Simulation summary

Crystal & Symmetry & Case & Method & Remark & Result & lab value \\
\hline
GaBN2 & Aem2 & - & rSCAN & doubtful & direction-averaged hole mass m$_{h}$ (harmonic mean) 1.192 m_0 & - \\
CsPbI$_{3}$ (caesium lead triiodide) & Cmcm & - & B3LYP & - & threshold energy for strong absorption (10 per micrometer) 3.708 eV; reflectance at 589 nm 14.25 %; index of refraction n for 589 nm light 2.213; k at 589 nm 0.000; index of refraction n for 193 nm light 1.105; k at 193 nm 1.079 & CsPbI3 (phase not stated): refractive index 2.46 (at 435 nm) \\
CoCu$_{11}$ & C2/m & - & PBEsol & - & compression modulus 172 GPa & - \\
MnCu$_{3}$Te$_{4}$ & P-43m & - & r²SCAN & doubtful & atomic volume 24.8 Å^3/atom & - \\
Y$_{3}$RuGa$_{3}$Ge$_{2}$ & P-62m & - & r²SCAN & - & formation energy -0.83 eV/atom & - \\
Zr$_{2}$MnIr$_{2}$CuAl$_{2}$ & Fmm2 & - & MACE-MPA-0 (machine-learned potential) & - & formation energy -0.59 eV/atom & - \\
KTlO & C2/m & +1.6% uniaxial strain along [100], other dimensions held & LDA & - & computed VBM–CBM gap 1.04 eV & - \\
VCrP & P-31m & - & PBEsol & - & C$_{33}$ 232.3 GPa; C$_{44}$ 61.18 GPa; Poisson's ratio (Hill) 0.320; longitudinal sound speed in the polycrystalline material 5.915 km s⁻¹; isotropic aggregate V$_{S}$ 3.041 km s⁻¹; elastic Debye temperature θ$_{D}$ 424.0 K & - \\